Simulation summary

According to r2SCAN+rVV10, Rb2Ag3PaBr12 [R-3m] has a mean energy of the filled protactinium 5f states measured from the Fermi level of -2.13 eV, a 4p orbital population per Br atom (occupied states) of 5.4 and a mean energy of the filled bromine 4p states measured from the Fermi level of -2.41 eV. At the r2SCAN+rVV10 level, Cs2Pd2USe4 [C2/m] shows a mean energy of the filled uranium 5f states measured from the Fermi level of -0.82 eV, a 4p orbital population per Se atom (occupied states) of 4.6 and a mean energy of the filled selenium 4p states measured from the Fermi level of -3.14 eV. According to r2SCAN+rVV10, PtSbS4 [C2/m] has a mean energy of the filled sulfur 3p states measured from the Fermi level of -4.14 eV. At the DFT-r2SCAN level, Y3ScSi2C [Immm] shows a mean energy of the filled carbon 2p states measured from the Fermi level of -2.52 eV. According to DFT-r2SCAN, Y4TeSeS2 [P2/m] has a mean energy of the filled selenium 4p states measured from the Fermi level of -4.71 eV, a 3p orbital population per S atom (occupied states) of 4.6 and a mean energy of the filled sulfur 3p states measured from the Fermi level of -5.74 eV. At the r2SCAN+rVV10 level, La2AsSe [I4_1/amd] shows a mean energy of the filled arsenic 4p states measured from the Fermi level of -2.64 eV, a 4p orbital population per Se atom (occupied states) of 4.5 and a mean energy of the filled selenium 4p states measured from the Fermi level of -4.26 eV. At the r2SCAN+rVV10 level, Ca3Y2ScTe6 [C2/m] shows a mean energy of the filled tellurium 5p states measured from the Fermi level of -4.26 eV. According to DFT-r2SCAN, LaRu2CP [Cmcm] has a mean energy of the filled carbon 2p states measured from the Fermi level of -4.31 eV, a 3p orbital population per P atom (occupied states) of 3.5 and a mean energy of the filled phosphorus 3p states measured from the Fermi level of -4.70 eV. At the DFT-r2SCAN level, Y4GeSe2S [P2/m] shows a mean energy of the filled selenium 4p states measured from the Fermi level of -4.83 eV, a 3p orbital population per S atom (occupied states) of 4.7 and a mean energy of the filled sulfur 3p states measured from the Fermi level of -5.35 eV. At the DFT-r2SCAN level, ScMo2AlC2 MAX phase shows a mean energy of the filled carbon 2p states measured from the Fermi level of -3.84 eV. At the r2SCAN+rVV10 level, RbMnP2S7 [C2] shows a mean energy of the filled sulfur 3p states measured from the Fermi level of -3.25 eV. According to r2SCAN+rVV10, Hf2AsTe2 [R-3m] has a mean energy of the filled tellurium 5s states measured from the Fermi level of -11.30 eV, a 5p orbital population per Te atom (occupied states) of 4.3 and a mean energy of the filled tellurium 5p states measured from the Fermi level of -2.87 eV. According to r2SCAN+rVV10, Cr2SnTe4 [Fd-3m] has a mean energy of the filled tellurium 5s states measured from the Fermi level of -11.84 eV, a 5p orbital population per Te atom (occupied states) of 4.4 and a mean energy of the filled tellurium 5p states measured from the Fermi level of -3.39 eV. At the DFT-r2SCAN level, Sc6SbAs5 [C2/m] shows a mean energy of the filled arsenic 4s states measured from the Fermi level of -10.75 eV, a 4p orbital population per As atom (occupied states) of 4.1 and a mean energy of the filled arsenic 4p states measured from the Fermi level of -2.68 eV. According to r2SCAN+rVV10, La6Ge3TeSe2 [C2/m] has a mean energy of the filled selenium 4p states measured from the Fermi level of -3.33 eV. At the DFT-r2SCAN level, AuSn5P4 [I4/mmm] shows a mean energy of the filled phosphorus 3p states measured from the Fermi level of -3.44 eV. At the DFT-r2SCAN level, La2FeC2 [Pnma] shows a mean energy of the filled carbon 2p states measured from the Fermi level of -3.17 eV. According to DFT-r2SCAN, Cr6US8 [R-3] has a mean energy of the filled sulfur 3p states measured from the Fermi level of -4.23 eV. At the DFT-r2SCAN level, Sn2Mo15S19 [P6_3/m] shows a mean energy of the filled sulfur 3p states measured from the Fermi level of -3.66 eV. At the DFT-r2SCAN level, UOs4P12 [Im-3] shows a mean energy of the filled phosphorus 3p states measured from the Fermi level of -4.35 eV. According to r2SCAN+rVV10, LaMo6Te8 [R-3] has a mean energy of the filled tellurium 5s states measured from the Fermi level of -11.60 eV, a 5p orbital population per Te atom (occupied states) of 4.3 and a mean energy of the filled tellurium 5p states measured from the Fermi level of -3.24 eV. At the r2SCAN+rVV10 level, BaPdScSe3 [Pnma] shows a mean energy of the filled selenium 4p states measured from the Fermi level of -2.88 eV. According to DFT-r2SCAN, Cu2AuAlSe4 [I-42m] has a mean energy of the filled selenium 4p states measured from the Fermi level of -3.39 eV. At the DFT-r2SCAN level, Cu2GeSe4 [I-42m] shows a mean energy of the filled selenium 4p states measured from the Fermi level of -2.95 eV. According to r2SCAN+rVV10, MnAlTe4 [P2/m] has a mean energy of the filled tellurium 5p states measured from the Fermi level of -2.54 eV. According to DFT-r2SCAN, Hf4C2AsP [P-6m2] has a mean energy of the filled arsenic 4p states measured from the Fermi level of -3.24 eV, a 3p orbital population per P atom (occupied states) of 3.8 and a mean energy of the filled phosphorus 3p states measured from the Fermi level of -3.36 eV. According to r2SCAN+rVV10, La8As3Te4S [R-3m] has a mean energy of the filled sulfur 3p states measured from the Fermi level of -4.57 eV. At the r2SCAN+rVV10 level, Rb2Mg3SnAs4 [Cm] shows a mean energy of the filled arsenic 4s states measured from the Fermi level of -10.05 eV, a 4p orbital population per As atom (occupied states) of 4.5 and a mean energy of the filled arsenic 4p states measured from the Fermi level of -1.82 eV. At the r2SCAN+rVV10 level, LiCeBi2 [P4/nmm] shows a mean energy of the filled bismuth 6p states measured from the Fermi level of -1.97 eV. At the r2SCAN+rVV10 level, Co2RhTa4Se12 [C2/m] shows a mean energy of the filled selenium 4p states measured from the Fermi level of -3.32 eV. At the r2SCAN+rVV10 level, Cs2TlAg2Br7 [I4/mmm] shows a mean energy of the filled silver 4d states measured from the Fermi level of -3.79 eV, a 4p orbital population per Br atom (occupied states) of 5.5 and a mean energy of the filled bromine 4p states measured from the Fermi level of -1.96 eV. According to r2SCAN+rVV10, La6SbSe2S3 [C2/m] has a mean energy of the filled antimony 5p states measured from the Fermi level of -2.37 eV, a 4p orbital population per Se atom (occupied states) of 4.5, a mean energy of the filled selenium 4p states measured from the Fermi level of -4.18 eV, a 3p orbital population per S atom (occupied states) of 4.5 and a mean energy of the filled sulfur 3p states measured from the Fermi level of -4.69 eV.